First-principles data

| Compound | Space group | Case | Functional | Remark | Result |
|---|---|---|---|---|---|
| tetragonal P1 Pb1 Se1 Y1(110) slab | No. 123 | slab thickness = 11.8 Å | PBE | - | CBM depth below vacuum 3.3 eV |
| TiSiC2 | P3m1 | As substituting for C (site 4 of 6), 1 in 18 | HSEsol | - | computed largest energy gap near the Fermi level 1.021 eV; computed occupied-unoccupied gap 0.000 eV |
| tetragonal Al1 Co2 Ta1(110) slab | No. 123 | slab thickness = 3.9 Å | PBE | - | work function 4.0 eV |
| orthorhombic titanium monoselenide (TiSe) | No. 62 | (001) facet, slab thickness = 12.5 Å | optB86b-vdW | doubtful: it includes the strain energy of another functional's geometry | surface energy 1.4 J/m² |